formula & space group & functional & remark & result \\
\hline
MoPt2Al & P4/mmm & DFT-HSE06 & - & incompressibility 256 GPa \\
monoclinic KAgSbCl6 & C2, monoclinic & r2SCAN+SOC & - & atomic volume 30.6 Å3/atom \\
monoclinic SrH2Se2 & C2/m, monoclinic & rVV10 & - & frequency of the highest optical mode at Γ in the computed cell 2278 cm^-1 \\
tetragonal Fr2NaH3 & I4/mmm, tetragonal & DD-r2SCANH & - & calculated E_g^dir 4.726 eV \\
trigonal HfZrTiS6 & P3m1, trigonal & vdW-DF-cx & - & directionally averaged hole effective mass (harmonic mean) 0.674 m₀ \\
Cs2KRbS2 & P-4m2 & DFT-PBEsol & without LO-TO splitting & highest phonon wavenumber at q = 0 (without LO–TO splitting) 178 cm^-1 \\
tetragonal ZrZnGe2 & P4/nmm, tetragonal & DFT-PBEsol & - & frequency of the lowest Γ-point optical mode (negative values denote imaginary frequencies) 90.29 cm^-1; phonon-limited basal-plane resistivity at 300 K 23.15 micro-ohm cm; c-axis resistivity due to electron-phonon scattering at 300 K 57.69 micro-ohm cm; λ_e-ph 0.228; electronic mean free path ℓ at 300 K 11.85 nm \\
Sr4Ir4TlCdSi2 & I4mm & DFT-PBEsol & - & calculated band-gap energy 0.00 eV \\